Computed values

TPSS predicts that a neutral Ge vacancy in Co4GeSi3 [R3] (32-atom cell) has a net spin moment of the cell of 4.001 μB and a largest spin moment on one atom of 0.495 μB.
HSE06 predicts that Ga_Zn in lithium zinc phosphide [F-43m] (doped with 6.25% gallium) (remark: doubtful: differences from other cells or methods may come from unequal k-meshes, smearings or other settings) has a net spin moment of the cell of 0.000 μB and a largest spin moment on one atom of 0.000 μB.